Simulation summary

1. Fe2Co3Ni2, (100) film, about 8 Å thick (on the ordered crystal's own axes), with Cu for the outermost Fe: DFT-PBEsol density of states within about 0.2 eV of the Fermi energy 1.137 states/eV per atom, DOS spin polarization near E_F -71.36 %, largest single-site spin moment (m_max) 2.548 Bohr magnetons
2. Sr2NiGe (11-20) surface (space group #160), film thickness 4.2 Å: DFT-PBEsol work function Φ 2.87 eV
3. AgIn4 (space group #139), neutral C interstitial defect, 25-site supercell, μ_Ag at the Ag-rich limit: PET-OMat-S (machine-learned potential) formation enthalpy 2.81 eV
4. Mn2Fe2Co (space group #160): DFT-PBEsol elastic stiffness c33 637.3 GPa, elastic stiffness c44 150.4 GPa, ν (Hill average) 0.271, polycrystalline longitudinal sound velocity 7.594 km s⁻¹, shear sound speed (polycrystalline) 4.257 km s⁻¹, elastic Debye temperature θ_D 653.5 K
5. Cu2Sb-type MnAlGe (space group P4/nmm), Li substituting for Al, 1 in 8: DFT-r2SCAN density of states within about 0.4 eV of the Fermi energy 0.353 states/eV per atom, DOS spin polarization near E_F 9.60 %, M_tot per cell 17.62 Bohr magnetons, largest single-site spin moment (m_max) 2.502 Bohr magnetons
6. YNiAl2 (space group #65): DFT-HSE06 (remark: doubtful: it includes the strain energy of another functional's geometry) ΔH_f -0.65 eV per atom
7. Zr3MoRu2Si3 (space group #8): vdW-DF density of states within about 0.4 eV of the Fermi energy 0.393 states/eV per atom
8. Zn3SSeTe (space group #44), I-for-Se substitution, 1 out of 5: MACE-MPA-0 (machine-learned potential) substitution energy 0.73 eV
9. HgZn3S3Te (space group #156): DFT-r2SCAN (remark: doubtful: the gap is so narrow that the bands may be inverted) electron band mass 0.11 m_0
10. stannite Cu2HgGeS4, Nb-for-Hg substitution, 1 out of 5: vdW-DF-C09 (remark: doubtful: it includes the strain energy of another functional's geometry) substitution energy 0.18 eV
11. Pt16Au2Ag9 (space group #44), small pair separation: HISS (remark: doubtful: it includes the strain energy of another functional's geometry) defect–defect interaction energy (negative if attractive) 0.039 eV
12. RbK2MoSe4 (space group I-42m): DFT-PBEsol largest single-site spin moment (m_max) 0.620 Bohr magnetons
13. CdZnGeO4 (space group #74), Hg-for-Zn substitution, 1 out of 4: AM05 (remark: doubtful: it includes the strain energy of another functional's geometry) substitution energy 2.89 eV
14. VRuCoPt (space group Pmmm), neutral Pt-on-V antisite, 32-atom cell: DFT-r2SCAN density of states within about 0.4 eV of the Fermi energy 0.870 states/eV per atom
15. Sc3Zn2In (space group #123), Ti-for-Sc substitution (8-fold site), 1 out of 12: DFT-HSE06 substitution energy 0.41 eV
16. Nb2VPt (space group P42/mmc), Zr substituting for V, 1 in 8: DFT-PBEsol (remark: doubtful) lattice parameter along the a axis 5.069 Å, lattice parameter c 5.018 Å, average bond length at the dopant site (14 nearest neighbors) 2.995 Å, change in average atomic volume 1.600 %